r²SCAN run on Sc2WBiO8 [Cmmm], S substituting for O (next to 2 Sc and 1 W), 1 in 16 finished: energy of substitution = 3.90 eV